DFT results

Crystal & Symmetry & Theory & Absorption of a small sphere in water (400 to 700 nm) [μm²/μm³] & Absorption of a small sphere in water (700 to 1350 nm) [μm²/μm³] \\
\hline
hexagonal GaHf$_{4}$C$_{3}$ & P6$_{3}$/mmc, #194 & DFT (r2SCAN) & 16 & 5.6 \\
tetragonal Ni$_{12}$VGe$_{3}$ & P4/mmm, #123 & DFT (r2SCAN) & 13 & 2.3 \\
Nb2CrMn & P4/mmm & DFT (r2SCAN) & 7.6 & 4.3 \\
hexagonal GaCuZr & P6$_{3}$/mmc, #194 & DFT (r2SCAN) & 12 & 4.7 \\
LiCu2P2 & I4/mmm & DFT (r2SCAN) & 9.1 & 18 \\
La3CoAg & C2/m & DFT (r2SCAN) & 17 & 4.6 \\
rhombohedral Al$_{2}$BaLi$_{2}$Ge$_{2}$ & R$\bar{3}$m, #166 & DFT (r2SCAN) & 8.9 & 2.8 \\
monoclinic Hf$_{5}$S$_{8}$ & C2/m, #12 & DFT (r2SCAN) & 13 & 13 \\
rhombohedral InZn$_{3}$La$_{4}$ & R$\bar{3}$m, #166 & DFT (r2SCAN) & 19 & 4.8 \\
orthorhombic Al$_{2}$In$_{2}$IrCa & Pmma, #51 & DFT (r2SCAN) & 9.6 & 4.9 \\
tetragonal AuPd$_{14}$Y & P4/mmm, #123 & DFT (r2SCAN) & 19 & 3.5 \\
Y2Pt5Cu5 & Pmmm & DFT (r2SCAN) & 19 & 4.4 \\